1. Pb<sub>7</sub>SnSe<sub>8</sub> (P-1, no. 2), V<sub>Se</sub><sup>0</sup> (site 2 of 4), supercell of 32 atoms: GGA-PBEsol calculated energy separation between the highest filled and lowest empty states 0.000 eV
2. delafossite PdCoO<sub>2</sub>, Nb<sub>Pd</sub>, 1/7 substitution: TM (remark: doubtful: it includes the strain energy of another functional's geometry) substitution energy E<sub>sub</sub> -1.6 eV
3. FrRb<sub>3</sub>Te<sub>2</sub> (P-4m2, no. 115), V<sub>Te</sub><sup>0</sup>, relative to the pure elements, supercell of 24 atoms: GGA-PBEsol energy of formation 3.4 eV
4. MgScZn3 (Cmcm): MACE-MPA-0 (machine-learned potential) (remark: without LO-TO splitting) highest optical phonon frequency at Γ 220 cm-1
5. Al<sub>3</sub>In<sub>3</sub>P<sub>2</sub>As<sub>3</sub>Sb (Pmm2, no. 25): SCAN+rVV10 heat of formation -0.4 eV/atom
6. Mn<sub>3</sub>Fe<sub>4</sub> (R3m, no. 160), (11-20) facet, 6.1 Å thick: GGA-PBEsol (remark: not the ground state; doubtful) work function 4.1 eV
7. Ba<sub>2</sub>Ag<sub>2</sub>Al<sub>2</sub>Ga<sub>3</sub>Sn (C2, no. 5): GGA-PBEsol heat of formation -0.4 eV/atom
8. Rb2AgBr3 (Pnma): GGA-PBEsol lattice parameter along the a axis 9.533 Å, lattice constant b 4.594 Å, unit cell dimension c 18.52 Å